First-principles data

r²SCAN, initial state alone predicts that rhombohedral ScTi3S6 (R-3, rhombohedral) (element: Ti) has a mean initial-state EB(Ti 2p3/2) of 455.09 eV and a span of 2p3/2 core-level energies over all titanium sites without final-state effects of 0.10 eV.